Computed values

When an otherwise bare amorphous HfO2 slab carrying 15.1 adsorbed HCl per nm² (1.20 nm² supercell) is calculated with r2SCAN+rVV10 (remark: a rebuilt layer, which a real surface needn't reach; from a provisional projection; one patch of a glass that a learned potential made), the mean ICOHP of the intact back bonds to O before the modification (lifted surface Hf bonded to 5 Cl of the added atoms) is -5.64 eV and the mean ICOHP of the intact back bonds to O after the modification (lifted surface Hf bonded to 5 Cl of the added atoms) is -4.28 eV.
When anatase TiO2(101), initially without adsorbates, modified by swapping 1.7 O per square nanometre for 2 Br apiece (1.16 nm² supercell) is calculated with r2SCAN+rVV10 (remark: from a provisional projection), the mean ICOHP of the intact back bonds to O before the modification (surface Ti bonded to 1 Br of the added atoms) is -4.33 eV and the mean ICOHP of the intact back bonds to O after the modification (surface Ti bonded to 1 Br of the added atoms) is -4.41 eV.
When the initially bare bixbyite In2O3(111) surface after replacement of 3.4 O/nm² with Cl (2 Cl per O replaced) (1.78 nm² supercell) is calculated with r2SCAN+rVV10 (remark: a rebuilt layer, which a real surface needn't reach; from a provisional projection), the mean ICOHP of the intact back bonds to O before the modification (surface In bonded to 2 Cl of the added atoms) is -3.55 eV and the mean ICOHP of the intact back bonds to O after the modification (surface In bonded to 2 Cl of the added atoms) is -3.56 eV.
We ran r2SCAN+rVV10 on initially bare α-Al2O3(0001), after adsorbing 5.1 HBr per nm² (1.37 nm² cell) (remark: from a provisional projection) and found that its mean ICOHP of the intact back bonds to O before the modification (surface Al bonded to 1 Br of the added atoms) is -6.94 eV and its mean ICOHP of the intact back bonds to O after the modification (surface Al bonded to 1 Br of the added atoms) is -5.64 eV.
When a structurally rearranged OH-functionalized amorphous SiO2 surface following OH-to-F ligand exchange at 0.7 nm⁻² (1.45 nm² supercell) is calculated with r2SCAN+rVV10 (remark: from a provisional projection; one patch of a glass that a learned potential made), the mean ICOHP of the intact back bonds to O before the modification (surface Si bonded to 1 F of the added atoms) is -8.80 eV and the mean ICOHP of the intact back bonds to O after the modification (surface Si bonded to 1 F of the added atoms) is -9.00 eV.
We ran r2SCAN+rVV10 on a rearranged form of bare β-Ga2O3(010), after adsorbing 5.1 HCl per nm² (1.37 nm² cell) (remark: a rebuilt layer, which a real surface needn't reach; from a provisional projection) and found that its mean ICOHP of the intact back bonds to O before the modification (surface Ga bonded to 1 Cl of the added atoms) is -4.55 eV and its mean ICOHP of the intact back bonds to O after the modification (surface Ga bonded to 1 Cl of the added atoms) is -5.04 eV.
When hydroxylated monoclinic ZrO2(-111) with 4.5 μ-OH per nm², after adsorbing 0.8 HF/nm² (1.33 nm² supercell) is calculated with r2SCAN+rVV10 (remark: a rebuilt layer, which a real surface needn't reach; from a provisional projection), the mean ICOHP of the intact back bonds to O before the modification (surface Zr bonded to 1 F of the added atoms) is -3.87 eV and the mean ICOHP of the intact back bonds to O after the modification (surface Zr bonded to 1 F of the added atoms) is -3.86 eV.
When a rearranged form of amorphous InGaZnO4 with OH, after replacing 3.4 OH per nm² by Br (1.16 nm² cell) is calculated with r2SCAN+rVV10 (remark: a rebuilt layer, which a real surface needn't reach; from a provisional projection; one patch of a glass that a learned potential made), the mean ICOHP of the intact back bonds to O before the modification (surface Ga bonded to 1 Br of the added atoms) is -5.78 eV and the mean ICOHP of the intact back bonds to O after the modification (surface Ga bonded to 1 Br of the added atoms) is -5.91 eV.
We ran r2SCAN+rVV10 on a MgO(100) slab with 11.4 HCl per nm² adsorbed on its originally bare surface (1.41 nm² supercell) (remark: a rebuilt layer, which a real surface needn't reach; from a provisional projection) and found that its mean ICOHP of the intact back bonds to O before the modification (surface Mg bonded to 1 Cl of the added atoms) is -1.37 eV and its mean ICOHP of the intact back bonds to O after the modification (surface Mg bonded to 1 Cl of the added atoms) is -1.30 eV.
When the previously adsorbate-free (110) face of rutile-structure SnO2 loaded with 2.3 HCl per square nanometer (1.29 nm² supercell) is calculated with r2SCAN+rVV10 (remark: from a provisional projection; sensitive to the slab's thickness), the mean ICOHP of the intact back bonds to O before the modification (surface Sn bonded to 1 Cl of the added atoms) is -5.00 eV and the mean ICOHP of the intact back bonds to O after the modification (surface Sn bonded to 1 Cl of the added atoms) is -4.36 eV.
We ran r2SCAN+rVV10 on a rearranged form of hydroxylated hexagonal La2O3(0001), with OH, after replacing 10.0 OH per nm² by Br (1.20 nm² cell) (remark: a rebuilt layer, which a real surface needn't reach; from a provisional projection) and found that its mean ICOHP of the intact back bonds to O before the modification (surface La bonded to 2 Br of the added atoms) is -3.46 eV and its mean ICOHP of the intact back bonds to O after the modification (surface La bonded to 2 Br of the added atoms) is -4.15 eV.